Computed values

compound & space group & case & method & nearest-neighbor distance of Si in bulk, q = 0 [Å] & Löwdin partial charge of Si in the bulk for the 0 charge state [e] & ΔV$_{rel}$ (bulk, q = 0) [Å^3] \\
\hline
SiC & P63mc & Si on C's site at the C core of the Frank partial of vacancy type, 4H polytype, Burgers vector 1/4[0001], line along ⟨11-20⟩, fault plane (0001), lowest core structure found, one defect per 12.3 Å of line & r2SCAN & 2.15 & -0.21 & 15.7 \\